Computed values

We ran ωB97M-V//r2SCAN+rVV10 on the reaction AlCl3(CO)* + 3 H* (on O) → Al vacancy holding 3 H + AlCl3(CO)(g) at a top Al atom (originally bonded to 3 O) on pristine amorphous Al2O3 surface (surface area of 1.11 nm² per cell) (remark: not checked against measurements; a state may be metastable; one patch of a glass that a learned potential made) and found that its ΔE_des of the etch product is 2.97 eV.